[PBEsol] Br2 H12 Sr7 [P-6, hexagonal], Te_{Br} (23-fold site), 1 in 4: calculated widest gap near the Fermi level = 3.253 eV, calculated gap between filled and empty levels = 0.000 eV